DFT results

Compound; Space group; Case; Theory; Remark; Result
tetragonal PbTiO3; P4mm; Sb substituting for Pb, 1 in 8; r2SCAN+rVV10; doubtful; net spin moment of the cell 1 μB
AgGeTaO5; C2/c; neutral Ag vacancy, 32-atom cell; DFT (PBEsol); -; "net spin moment of the cell 1 μB; largest spin moment on one atom 0.189 μB"
Sc4FeGa3(110); P4/mmm, No. 123; d_slab = 11.3 Å; r2SCAN+rVV10; doubtful: it includes the strain energy of another functional's geometry; surface energy 1.74 J/m2
HfZr3V2N6; P-1; -; hybrid DFT (HSE06); -; density of states within about 0.4 eV of the Fermi level 0.332 states/eV per atom
Ti2Rh5Si; Pbam; neutral Si-on-Rh antisite (next to 6 Rh, 2 Si and 4 Ti), 32-atom cell, from the pure elements; optB88-vdW; doubtful: it includes the strain energy of another functional's geometry; defect formation energy 1.16 eV
CaIn2PbBr6; R3, No. 146; -; DFT (PBEsol); -; energy of formation -1.23 eV/atom
MnHgTe2; R-3m, No. 166; indium on the mercury site, site fraction 1/7; PBEsol+DMFT; -; "largest lasting moment of a d shell in the paramagnet 3.339 μB; largest instantaneous moment of a d shell 3.530 μB"
K2PbSeTe(010); P2_1/m, No. 11; d_slab = 11.3 Å; DFT (PBEsol); -; ionization energy 4.07 eV
CoPt2Cu4(100); Immm, No. 71; d_slab = 6.7 Å; DFT (PBEsol); -; work function 4.73 eV
LiYS2; I41/amd; neutral Li-on-Y antisite, 32-atom cell, from the pure elements; DFT (r2SCAN); -; defect formation energy 6.44 eV
V2IrTe6; C2/m, No. 12; -; MACE-MPA-0 (machine-learned potential); -; volume 25.4 Å³/atom
Co4Ni8Cu; C2/m, No. 12; -; PET-OMat-S (machine-learned potential); -; bulk modulus 188 GPa